DFT results

With DFT-PBE, we obtain for Sb_{Bi}^{0} (site 3 of 3) in a sheet of Bi3SbTe6 (20-atom cell, chemical potentials of the pure elements) an E_f of 0.29 eV.